Simulation summary

Fe₃Co₂Ni₇ in C2, No. 5 | r2SCAN | volume: 10.9 Å^3/atom
La₂MnPd₃P₄ in P4̄m2, No. 115 | HISS (remark: not the ground state) | DOS near E_F (about ±0.2 eV): 0.199 states/eV per atom | spin polarization near the Fermi level: 11.50 % | maximum local spin moment: 4.394 μ_B
IrB in Cmcm, -1.5% biaxial strain in the (010) plane | HSE06 | DOS near E_F (about ±0.2 eV): 0.078 states/eV per atom | strain energy per atom: 10.38 meV atom⁻¹ | ⟨σ_∥⟩ (tension positive): -9.919 GPa
Nb₂CoAl₃ in Cmmm, No. 65 | PBEsol | D_calc: 6.055 g/cc | nearest-neighbor distance averaged over all atoms: 2.689 Å | a: 3.770 Å | unit cell dimension b: 11.99 Å | unit-cell edge length c: 3.952 Å | mean distance between the niobium site and the 12 closest atoms: 2.783 Å
HgInGa₄Te₈ in P4̄2m, No. 111 | LDA (remark: doubtful: it includes the strain energy of another functional's geometry) | E_f: -0.21 eV/atom
BaMoSe₃ in Pm3̄m, No. 221 | PET-OMat-S (machine-learned potential) | bulk elastic modulus: 64 GPa
CaInZnSi₂ in I4̄m2, No. 119 | HSE06 | E_f: -0.08 eV/atom
CoVAl in I4mm, No. 107 | MACE-MPA-0 (machine-learned potential) | E_f: -0.35 eV/atom